DFT results

With HSEsol, we obtain for Al6As2PSb3 in P31m (remark: doubtful: it includes the strain energy of another functional's geometry) a mixing enthalpy with respect to P3m1 Al2AsSb and P3m1 Al2PSb of -1.100 meV/atom.